HISS + one-dimensional multiphonon theory with HSE06 coupling gives the hydrogen interstitial paired with a nitrogen vacancy in beta-trisilicon tetranitride in P6$_{3}$/m, #176 (on the N site with 3 Si neighbours at a mean 1.73 Å, net spin 1 μB at charge +1 and 0 μB at charge 0, in a metastable form at charge +1) (remark: one charge is never the lowest (negative U); such values missed their lab check badly, and real capture can be far faster) a direct non-radiative multiphonon capture cross-section for holes at room temperature, defect initially in charge state 0 of 5.8e-16 cm². r²SCAN with HSE06 band edges predicts that boron incorporated on the selenium sublattice in cubic zinc monoselenide (remark: a further charge may be stable) has a max. stable charge state q of 3 e.